Computed values

The reaction C7H15F3NSi* → CH2* + C6H13F3NSi* at a full inhibitor layer of (dimethylamino)dimethyl(3,3,3-trifluoropropyl)silane (bound by SiMe2(C2H4CF3)(NMe2) → SiC7H15NF3* + ½ H2; 2.0 per nm²) on clean Mo(110) (slab cell with a surface area of 1.54 nm²) was studied in transition-state theory on r2SCAN+rVV10 (remark: this method missed its lab check on layers' densities and losses; faster ways of decomposing weren't searched; the product can fall back, so it assumes a further step that takes 1 s; the products may lie far above their lowest places; the reference surface relaxed to a lower form; with estimated vibrations), where its log10 of the net rate per site in s⁻¹ at 150 °C, for this reaction in the absence of competing ones equals 4.4, its log10 of the net rate per site in s⁻¹ at 250 °C, for this reaction in the absence of competing ones equals 3.5, its log10 of the net rate per site in s⁻¹ at 350 °C, for this reaction in the absence of competing ones equals 2.8 and its log10 of the net rate per site in s⁻¹ at 450 °C, for this reaction in the absence of competing ones equals 2.4.